{"formula": "TiMo2S5Se", "sg": "Cm", "case": "sheet, 2 layers", "xc": "LDA", "electron affinity [eV]": 6.09}
{"formula": "PbSnSSe", "sg": "Cm", "case": "(010) facet, film thickness 10.6 Å", "xc": "GAM", "electron affinity [eV]": 3.86}
{"formula": "Bi4Sb2Se4Te5", "sg": "Cm", "case": "sheet, 2 layers", "xc": "r2SCAN+rVV10", "remark": "doubtful", "electron affinity [eV]": 4.58}
{"formula": "NaZr2AsTe2", "sg": "R-3m", "case": "(11-20) facet, film thickness 4.0 Å", "xc": "r2SCAN", "electron affinity [eV]": 4.11}
{"formula": "ordered Mg0.4Cd0.6Te", "sg": "R3m", "case": "(11-20) facet, film thickness 9.2 Å", "xc": "HSE06", "electron affinity [eV]": 3.47}
{"formula": "In3P2As", "sg": "Pmn2_1", "case": "(100) facet, film thickness 6.3 Å", "xc": "HSE06", "electron affinity [eV]": 4.34}
{"formula": "tellurium dioxide", "sg": "Fdd2", "case": "(100) facet, film thickness 9.7 Å", "xc": "PBEsol", "electron affinity [eV]": 3.55}
{"formula": "silver aluminum sulfide", "sg": "Pna2_1", "case": "(100) facet, film thickness 13.2 Å", "xc": "HSE06", "electron affinity [eV]": 3.74}
{"formula": "LaSbO4", "sg": "I41/a", "case": "(001) surface, 5.8 Å film", "xc": "r2SCAN", "electron affinity [eV]": 3.79}
{"formula": "Zr2Sn3S7Se3", "sg": "Cm", "case": "nanosheet, 2-layer slab", "xc": "r2SCAN+rVV10", "electron affinity [eV]": 5.37}
{"formula": "TlHCl2", "sg": "P2_1/m", "case": "nanosheet, 2-layer slab", "xc": "LDA", "electron affinity [eV]": 3.50}
{"formula": "GaAl2P3", "sg": "Cmc2_1", "case": "(110) facet, film thickness 7.6 Å", "xc": "PBEsol", "electron affinity [eV]": 3.91}
{"formula": "BaAgVTe3", "sg": "P2_1/m", "case": "(001) facet, film thickness 9.5 Å", "xc": "HISS", "remark": "doubtful", "electron affinity [eV]": 4.44}
{"formula": "LaYCu2O4", "sg": "P-3m1", "case": "(11-20) facet, film thickness 7.3 Å", "xc": "HISS+SOC", "electron affinity [eV]": 1.23}
{"formula": "Li3Ba2TaN4", "sg": "C2/c", "case": "(001) facet, film thickness 19.2 Å", "xc": "BEEF-vdW", "electron affinity [eV]": 2.00}
{"formula": "indium sulfide", "sg": "Cm", "case": "nanosheet, 2-layer slab", "xc": "TPSS", "remark": "doubtful", "electron affinity [eV]": 4.93}